DD-PBE0 on HSE06 geometries predicts that Se_C in cubic diamond (C) (charge +1, spin 1/2, about Cs symmetry, nucleus: C with 4 C at 1.54 to 1.57 Å, 2.95 Å from the atom with the most spin, mean of 2 alike) has an isotropic HFCC for ¹³C of 38.8 MHz, a ¹³C anisotropic hyperfine parameter b (A∥ = a + 2b) of 0.95 MHz and a spin density integrated over the atom's Voronoi cell of 0.012 electrons. r2SCAN on HSE06 geometries gives Ga on Si's site next to S on C's site in 4H-SiC [P63mc] (4H polytype, charge 0, spin 1/2, on the hexagonal site of C and the hexagonal site of Si, about C1 symmetry, nucleus: C with 4 Si at 1.88 to 1.89 Å, 3.56 Å from the atom with the most spin) (remark: may not be the lowest state of this charge; the cell is far too small for this state; sensitive to the k-mesh; in a test radical the isotropic part was over 25% off the all-electron value) an isotropic HFCC for ¹³C of 33.5 MHz and a ¹³C anisotropic hyperfine parameter b (A∥ = a + 2b) of -0.15 MHz.